Simulation summary

Within PET-MAD-S 1.6 (machine-learned potential), AlGa4NP4 (space group Cm) is found to have a formation enthalpy of -0.5 eV/atom. The point defect As(Cu) in delafossite ScCuO2 (space group R-3m) (1 in 7) was studied in PBEsol+SOC, where its total magnetic moment per cell equals 1.995 Bohr magnetons and its magnitude of the largest atomic orbital magnetic moment equals 0.005 Bohr magnetons. Within TASK, a neutral Mo interstitial in W3MoS2Se6 (space group P-6m2) (36-atom cell) (remark: doubtful: the moment doesn't fit the electron count, so bands are partly filled on this k-mesh) is found to have a calculated energy of the lowest unoccupied state relative to the highest occupied state of 0.000 eV. ZnCdIn2Ga2Se4Te4 (space group C2) was studied in DFT-HSE06, where its hole effective mass (harmonic mean over directions) equals 0.294 m₀ and its mixing energy relative to CdInGaSe2Te2 and ZnInGaSe2Te2 in the C2 structure equals 3.203 meV atom⁻¹. The (010) face of Ca2GaSi (space group Amm2) (8.8 Å film) was studied in vdW-DF-cx (remark: doubtful: it includes the strain energy of another functional's geometry), where its surface energy equals 1.2 J m-2. Within HSE06+D3, the point defect Br(I) in strontium hydride iodide (space group P4/nmm) (12.5% Br) is found to have a calculated largest energy gap near the Fermi level of 4.400 eV and a calculated energy of the lowest unoccupied state relative to the highest occupied state of 4.400 eV. The neutral point defect Vac(Al) (8-fold site) in RhAl3 (space group P42/mnm) (32-atom cell, Rh-rich) was studied in DFT-PBEsol, where its E_f equals 1.2 eV. Within DFT-HSE06, a neutral O interstitial in Mg6RhAg2 (space group P-3m1) (36-atom cell) is found to have an electronic DOS in a window of about ±0.4 eV centered on the Fermi energy of 0.297 states/eV per atom. The (100) face of MgAuCu2 (space group I4/mmm) (7.7 Å film) was studied in DFT-r2SCAN, where its workfunction equals 4.1 eV. The point defect Y(Sr) in SrPd6Sb4 (space group P-6m2) (1 in 6) was studied in DFT-r2SCAN, where its electronic DOS in a window of about ±0.4 eV centered on the Fermi energy equals 0.415 states/eV per atom. Within r2SCAN+D3(BJ)-ATM, MgPd3Au3 (space group P63/m) is found to have an electronic DOS in a window of about ±0.4 eV centered on the Fermi energy of 0.294 states/eV per atom. Within DFT-PBEsol, the (11-20) face of SrAuP (space group P-6m2) (6.4 Å film) is found to have a workfunction of 3.6 eV.